Computed values

HSE06 run on lanthanum bismuth oxide LaBiO4 [C2/c], (0 0 1) facet, t_film = 8.3 Å finished: average nearest-neighbor distance ⟨dNN⟩ = 2.109 Å, slab thickness between the outermost nuclei = 7.469 Å, shortest interatomic distance = 1.990 Å